Formula; Theory; Result
hexagonal rhenium(0001) with a hexagonal niobium diselenide (0001) overlayer; r2SCAN+rVV10; "work per unit area to separate the interface into two free surfaces 2.01 J/m2; minimum distance across the interface d_min 2.54 angstrom; work function of NbSe₂ minus that of Re 0.802 eV"
rhombohedral LaCuO₂(01-12) with a rock-salt lithium hydride (100) overlayer; r2SCAN+rVV10; "work per unit area to separate the interface into two free surfaces 0.538 J/m2; minimum distance across the interface d_min 2.00 angstrom; interface dipole potential step ΔV 0.223 eV"
P63mc CdS(10-10) on P-3m1 CaCd2Sb2(0001); r2SCAN+rVV10; "work per unit area to separate the interface into two free surfaces 0.665 J/m2; minimum distance across the interface d_min 2.56 angstrom; interface dipole potential step ΔV 1.09 eV"
orthorhombic calcium titanate (100) with a cubic sodium chloride (110) overlayer, fit 3; r2SCAN+rVV10; "work per unit area to separate the interface into two free surfaces 0.842 J/m2; minimum distance across the interface d_min 2.17 angstrom; interface dipole potential step ΔV -1.18 eV"